crystal  symmetry  method  remark  ΔH_mix relative to La2Co2GeSi (P4mm) and Sc2Co2GeSi (P4mm) [meV per atom]
La3ScCo4Ge2Si2  #107  r2SCAN+rVV10  doubtful: the cell and its end members may not have kept one structure  43.26